First-principles data

Task: estimate the r2SCAN with spin–orbit coupling result for holes in LiNb3O8 (Cmcm) (remark: The holes are so heavy that they may hop rather than move in bands, which the calculation assumes).
Answer: thermoelectric power (TEP) at room temperature with doping of 1e+18 per cubic centimetre 738 uV/K, thermoelectric power (TEP) at room temperature with doping of 1e+19 per cubic centimetre 540 uV/K, thermoelectric power (TEP) at room temperature with doping of 1e+20 per cubic centimetre 342 uV/K and thermoelectric power (TEP) at room temperature with doping of 1e+21 per cubic centimetre 146 uV/K

Q: What does r2SCAN+rVV10 give for NaC3H2O3N3·H2O (P-1)?
A: The formation energy from the elements is -0.92 eV/atom.

Task: estimate the r2SCAN+rVV10 and r2SCAN result for Ag2HgSiSe3S (Cm).
Answer: longitudinal e_max 0.82 C/m2, highest longitudinal piezoelectric charge constant d 52.2 pC/N, largest shear component of the piezoelectric strain tensor 74.2 pC/N, maximum longitudinal piezoelectric voltage coefficient 289 mV m/N, maximum piezoelectric coupling k² for the thickness mode 8.6 % and maximum thickness-shear-mode (TSM) coupling coefficient k² 22.3 %

Q: What does r2SCAN with spin–orbit coupling give for SrPd (Cmcm) (remark: The undoped crystal's own electrons and holes change the coefficient by 10 μV/K or more up to 10²¹ per cm³ at 300 K, up to 10²¹ at 600 K and up to 10²¹ at 900 K, and the second set's often at heavier doping and lower temperature too. Those values, of which some even have their sign reversed, hang on the overlap, and on giving electrons and holes the same relaxation time)?
A: The thermoelectric power of the undoped crystal parallel to the c axis at room temperature is -4 uV/K, the thermoelectric power of the undoped crystal parallel to the c axis at 600 K is -16 uV/K and the thermoelectric power of the undoped crystal parallel to the c axis at 900 K is -15 uV/K.

Task: estimate the r²SCAN result for Lu6UO12 (R-3) (at 300 K).
Answer: median mean free path of heat-carrying phonons 81 nm, median group velocity v_g of the heat carriers 2.6 km/s and median relaxation time of heat-carrying phonons 26 ps

Q: What does r2SCAN with spin–orbit coupling give for LiYbAlF6 (P-31c) (remark: The undoped crystal's own electrons and holes change the coefficient by 10 μV/K or more up to 10²¹ per cm³ at 300 K, up to 10²¹ at 600 K and up to 10²¹ at 900 K, and the second set's often at heavier doping and lower temperature too. Those values, of which some even have their sign reversed, hang on the overlap, and on giving electrons and holes the same relaxation time. r2SCAN can close a real gap. HSE06 gives these bands a gap of 2.28 eV; The holes are so heavy that they may hop rather than move in bands, which the calculation assumes)?
A: The undoped electrical conductivity over relaxation time at room temperature is 18 ×10¹⁸ per Ω m s, the undoped electrical conductivity over relaxation time at 600 K is 28 ×10¹⁸ per Ω m s and the undoped electrical conductivity over relaxation time at 900 K is 38 ×10¹⁸ per Ω m s.

Q: What does r2SCAN with spin–orbit coupling give for electrons in Ag6SiO4(SeO4) (I4_1/amd) (remark: The undoped crystal's own electrons and holes change the coefficient by 10 μV/K or more up to 10¹⁹ per cm³ at 300 K, up to 10²⁰ at 600 K and up to 10²⁰ at 900 K, and the second set's often at heavier doping and lower temperature too. Those values hang on the gap, and on giving electrons and holes the same relaxation time. r2SCAN can close a real gap. HSE06 gives these bands a gap of 0.81 eV)?
A: The max. power factor/τ (T = 300 K) is 2.8 ×10¹⁰ W/(m K² s), the max. power factor/τ (T = 600 K) is 8.2 ×10¹⁰ W/(m K² s) and the max. power factor/τ (T = 900 K) is 15 ×10¹⁰ W/(m K² s).

Task: estimate the r²SCAN result for KLiZnO2 (C2/m).
Answer: frequency ω of the strongest infrared-active mode 445 cm-1, infrared intensity I_IR of the strongest IR-active phonon 451 km/mol, IR intensity summed over all modes 2040 km/mol and ω_LO,max 648 cm-1

Q: What does r²SCAN give for Ba7Pd(BO3)6 (R-3) (at 600 K)?
A: The lattice contribution to the thermal conductivity parallel to a is 0.87 W m⁻¹ K⁻¹, the lattice thermal conductivity κ_l in the b direction is 0.87 W m⁻¹ K⁻¹ and the lattice thermal conductivity κ_l in the c direction is 0.97 W m⁻¹ K⁻¹.

Task: estimate the r²SCAN result for BaBi2O6 (P-31m).
Answer: static dielectric constant ε_0 11.4

Task: estimate the r²SCAN result for Ho2O2Se (P-3m1) (at 300 K).
Answer: median mean free path of heat-carrying phonons 44 nm, median group velocity v_g of the heat carriers 2.3 km/s and median relaxation time of heat-carrying phonons 21 ps

Task: estimate the r2SCAN with spin–orbit coupling result for electrons in C4H8BNaO4 (C2/c).
Answer: max. power factor/τ (T = 300 K) 6.8 ×10¹⁰ W/(m K² s), max. power factor/τ (T = 600 K) 17 ×10¹⁰ W/(m K² s) and max. power factor/τ (T = 900 K) 27 ×10¹⁰ W/(m K² s)

Task: estimate the r²SCAN result for 3R-WS2.
Answer: powder SHG coefficient 16.7 pm/V, maximum second-order NLO coefficient d for co-polarized fundamental and SH waves 23.5 pm/V and Miller δ 0.018 pm/V

Q: What does r2SCAN with spin–orbit coupling give for electrons in RbNaLi6Si2O8 (C2/m)?
A: The thermoelectric power (TEP) at 600 K with doping of 1e+18 per cubic centimetre is -504 uV/K, the thermoelectric power (TEP) at 600 K with doping of 1e+19 per cubic centimetre is -308 uV/K and the thermoelectric power (TEP) at 600 K with doping of 1e+20 per cubic centimetre is -131 uV/K.

Task: estimate the r2SCAN+U result for Pb2MnWO6 (Fm-3m).
Answer: E above hull 44 meV/atom and density ρ 9.36 g/cm3

Q: What does r2SCAN+U give for BiNi2InO6 (R3) (at 600 K)?
A: The third-order force as a percentage of the second-order force for classical thermal displacements is 22, the four-phonon percentage of the total scattering rate of heat-carrying phonons is 6 and the 100 × κ_C/(κ_P + κ_C) is 7.